- Na2S·5H2O (space group #63): derived from HSE06, and from the study of self-trapping (r2SCAN+rVV10, with the carrier's self-interaction removed) calculated band gap less the depth of the self-trapped hole's level 3.05 eV
- Li3Cu(SO4)2·2H2O (space group #1): derived from HSE06, and from the study of self-trapping (r2SCAN, with the carrier's self-interaction removed) calculated band gap less the depth of the self-trapped hole's level 1.05 eV
- RbLiCeO3 (space group #63): derived from HSE06, and from the study of self-trapping (r2SCAN, with the carrier's self-interaction removed) calculated band gap less the depth of the self-trapped hole's level 3.06 eV